Task: estimate the transition-state theory on ωB97M-V//r2SCAN+rVV10 result for the reaction HfCl4 → HfCl3* + Cl* at a full inhibitor layer of 1,2,4-triazole (bound by triazole + OH* → C2H2N3* + H2O; 4.2 per nm²), less one molecule per cell, on amorphous HfO2 film surface with an areal OH density of 6.7/nm² (1.19 nm² supercell, gas pressure 10 Pa) (remark: not checked against measurements; an unconfirmed saddle; one patch of a glass that a learned potential made; the product can fall back, so it assumes a further step that takes 1 s; with estimated vibrations).
Answer: log10 of the net rate per site in s⁻¹, ignoring competing reactions (150 °C) 0.0, log10 of the net rate per site in s⁻¹, ignoring competing reactions (250 °C) 1.1 and log10 of the net rate per site in s⁻¹, ignoring competing reactions (350 °C) -0.4